When neutral interstitial Li in orthorhombic hafnium platinum indium antimonide (Hf2Pt2InSb) in Fdd2, orthorhombic (vs. pure elements, 24 atoms/cell) is calculated with HSE06 (remark: doubtful: it includes the strain energy of another functional's geometry), the E_form is 0.63 eV.

When a neutral missing Cu atom in tetragonal intermetallic Pd2CuIn in P4/mmm, tetragonal (vs. pure elements, 32 atoms/cell) is calculated with r2SCAN, the E_form is 0.84 eV.